r2SCAN, with a whole hole run on rhombohedral NaSr3SbO6 [R-3c, No. 167], element: O, hole: whole finished: first inflection of the O K edge with a whole hole = 531.4 eV, first peak of the O K edge with a whole hole = 532.1 eV, cross-section at the first peak of the O K edge with a whole hole = 0.702 Mb, tallest peak of the O K edge with a whole hole = 536.7 eV
r2SCAN, with a whole hole run on anti-K2NiF4-type Ca4Bi2O, element: O, hole: whole finished: first inflection of the O K edge with a whole hole = 531.5 eV, first peak of the O K edge with a whole hole = 532.0 eV, cross-section at the first peak of the O K edge with a whole hole = 1.231 Mb, tallest peak of the O K edge with a whole hole = 532.0 eV
r2SCAN, with a whole hole run on Ruddlesden-Popper Ba2ZrO4 [I4/mmm, No. 139], element: O, hole: whole finished: first inflection of the O K edge with a whole hole = 531.2 eV, first peak of the O K edge with a whole hole = 532.4 eV, cross-section at the first peak of the O K edge with a whole hole = 0.876 Mb, tallest peak of the O K edge with a whole hole = 532.4 eV
r2SCAN, with a whole hole run on monoclinic sodium cuprate(III) (NaCuO2) [C2/m, No. 12], element: O, hole: whole finished: first inflection of the O K edge with a whole hole = 528.5 eV, first peak of the O K edge with a whole hole = 528.98 eV, cross-section at the first peak of the O K edge with a whole hole = 1.013 Mb, tallest peak of the O K edge with a whole hole = 529.0 eV